First-principles data

crystal & space group & method & result \\
\hline
GeSbS$_{2}$I & P2$_{1}$/m & r²SCAN+rVV10 & crystal density 4.72 g/cm3; atomization energy per atom 3.18 eV atom⁻¹ \\
PtCu3 & Pm-3m & r²SCAN+rVV10, from the optical spectrum & free-carrier plasma frequency ω$_{p}$ 6.84 eV \\
NaTaO$_{2}$ & P6$_{3}$/mmc & r2SCAN meta-GGA & formation energy from the elements -2.44 eV atom⁻¹ \\
NaLiNb$_{2}$O$_{6}$ & R3 & r²SCAN, of the electrons alone, at long wavelengths & index of refraction 2.184; n$_{max}$ − n$_{min}$ 0.076 \\
delafossite silver chromite & R-3m & r²SCAN+U+rVV10 & highest magnetic moment on any atom 2.42 μ_B; net magnetization 0.00 T; energy by which FM order is favored over the best competing order -6 meV per magnetic atom \\
Pt$_{5}$SnGe & P4/mmm & DFT (PBEsol) & logarithmic average phonon frequency ω$_{log}$ 8.8 meV; λ$_{ep}$⟨(ħω)²⟩ 15 meV² \\
Ca$_{2}$P$_{2}$Se$_{6}$ & P2$_{1}$/c & an independent-particle absorption spectrum (r²SCAN+rVV10, shifted to HSE06's gap) & ion-clamped dielectric constant within the independent-particle approximation (IPA) 6.50; independent-particle birefringence Δn in the long-wavelength limit 0.083; independent-particle refractive index in the long-wavelength limit 2.55; V-number 11.5; polarization-dependent absorption edge shift 0.13 eV; calculated offset of the absorption edge above E$_{g}$ 0.16 eV \\
Ca$_{3}$PbTi$_{4}$O$_{12}$ & Pm & r²SCAN+rVV10 & atomic volume 11.4 Å^3/atom \\
CsI$_{2}$Cl & Pnma & r²SCAN+rVV10 & formation energy from the elements -1.18 eV atom⁻¹ \\
Zn2GaSbO6 & R3 & r2SCAN meta-GGA & electron effective mass 0.26 mₑ \\
BaHf(BO3)2 & R-3 & r²SCAN, quasi-harmonic to first order & mean linear thermal expansion coefficient at 300 K from r2SCAN 4.5 10⁻⁶/K; mean linear CTE (300–1000 K, r2SCAN) 5.6 10⁻⁶/K; thermodynamic Gruneisen parameter γ$_{th}$ at T = 300 K from the r2SCAN meta-GGA 0.55 \\
Na$_{3}$ScBr$_{6}$ & P-31c & r2SCAN meta-GGA & net magnetization 0.00 μB per atom \\